DFT results

compound & system & theory & remark & result \\
\hline
atomic Cl on the stepped Mo(321) surface & 1.8 Cl/nm², most stable site & rev-vdW-DF2 & - & Cl local vibrational mode (LVM) frequency, lowest of three, host frozen 69 1/cm; frequency ν of the second stiffest of the three localized Cl modes with the host held fixed 158 1/cm; highest of the three Cl normal-mode frequencies in a rigid host 271 1/cm \\
an extra Cl atom in amorphous Ti37Al27C36 & in one cell, at the most stable site, with nearby atoms Ti 2.45, Ti 2.48, Ti 2.57 Å away & r2SCAN meta-GGA & a most stable site has a host atom moved to another place, and a lower one may have been missed; a learned potential made the glass & ν_min of the three Cl modes (host fixed) 177 1/cm; median of the three chlorine vibration frequencies in the frozen-host approximation 238 1/cm; highest of the three normal-mode frequencies of chlorine in a rigid host 249 1/cm \\
single Cl atom inserted into amorphous Ru50Ta50 & in one cell, at the most stable site, with nearby atoms Ta 2.41, Ta 2.45, Ru 2.48, Ta 2.53, Ta 2.57, Ta 2.66 Å away & r2SCAN meta-GGA & a learned potential made the glass & ν_min of the three Cl modes (host fixed) 207 1/cm; median of the three chlorine vibration frequencies in the frozen-host approximation 251 1/cm; highest of the three normal-mode frequencies of chlorine in a rigid host 340 1/cm \\
Cl at a subsurface interstitial site of Rh(100) & Cl coverage of 1.7 atoms/nm², most favorable site 2.15 to 4.3 Å beneath the surface & rev-vdW-DF2 & a host atom moved far off its site & Cl local vibrational mode (LVM) frequency, lowest of three, host frozen 210 1/cm; frequency ν of the second stiffest of the three localized Cl modes with the host held fixed 212 1/cm; highest of the three Cl normal-mode frequencies in a rigid host 342 1/cm \\
Cl at a subsurface interstitial site of Si-terminated tetragonal MoSi2(112) & 1.2 Cl atoms/nm², lowest-energy site within 2.15 Å below the surface & rev-vdW-DF2 & a host atom moved far off its site; metastable, as a structure with a displaced host atom lies over 1 eV lower & Cl local vibrational mode (LVM) frequency, lowest of three, host frozen 217 1/cm; frequency ν of the second stiffest of the three localized Cl modes with the host held fixed 250 1/cm; highest of the three Cl normal-mode frequencies in a rigid host 399 1/cm \\
single Cl atom inserted into amorphous Ti35Si22N43 & in one cell, at the highest saddle of the easiest endless path, with nearby atoms Si 2.52, Ti 2.54, N 2.60, Si 2.61, Ti 2.61, Ti 2.62, N 2.64, N 2.81, N 2.87, Ti 3.02 Å away & r2SCAN meta-GGA & a learned potential made the glass; no mode is imaginary here, as the unstable one also moves the host & ν_min of the three Cl modes (host fixed) 133 1/cm; median of the three chlorine vibration frequencies in the frozen-host approximation 253 1/cm; highest of the three normal-mode frequencies of chlorine in a rigid host 289 1/cm \\
single Cl atom inserted into amorphous Ti42Si8N50 & in one cell, at the highest saddle of the easiest endless path, with nearby atoms Si 2.08, Ti 2.35, Ti 2.67, Ti 2.73 Å away & r2SCAN meta-GGA & a learned potential made the glass; no mode is imaginary here, as the unstable one also moves the host & ν_min of the three Cl modes (host fixed) 185 1/cm; median of the three chlorine vibration frequencies in the frozen-host approximation 311 1/cm; highest of the three normal-mode frequencies of chlorine in a rigid host 385 1/cm \\